Simulation summary

Q: What does DFT-r2SCAN give for Hf2ZrN in Cmmm?
A: The bulk modulus is 143 GPa.

Q: What does DFT-r2SCAN give for hexagonal Ni3In?
A: The bulk modulus is 167 GPa.

Task: estimate the DFT-r2SCAN result for Sr2Zn2As3 in C2/m.
Answer: bulk modulus 55 GPa

Q: What does r²SCAN+U give for Cu5V2O10 in P-1?
A: The bulk modulus is 67 GPa.